Simulation summary

Q: What does CCSD(T)//ωB97X-D3(BJ) give for the gas-phase abstraction B(CH3)3 + Br → B(CH2)(CH3)2 + HBr?
A: The Δ_rH(298 K) is 35.0 kJ mol⁻¹.

Task: estimate the r2SCAN-D4//ωB97X-D3(BJ) result for the gas-phase protolysis RuCl4 + HN(CH3)2 → Ru(N(CH3)2)Cl3 + HCl (remark: the same calculation in ωB97M-V missed its lab check on transition metals' reaction enthalpies; a ground state's spin is unsure).
Answer: Δ_rH(298 K) -38.7 kJ mol⁻¹